{"compound": "Si(100)-2×1 fully covered by Br-Si-Si-Br dimers", "system": "one impact of a neutral 50 eV Ar atom, incident along the normal, aimed at a point 0.1 Å from the highest atom, which is Br, on a line that passes 0.10 Å from Br 2.1 Å above the top and 0.70 Å from Si at the top, slab at 0 K, depths below the host's highest atom, negative above it", "method": "r²SCAN molecular dynamics", "remark": "one trajectory, not a mean", "gain in potential energy (at 43.5 fs) [eV]": 5.44, "gain in potential energy (at 83.9 fs) [eV]": 18.52, "gain in potential energy (at 588.8 fs) [eV]": 18.44}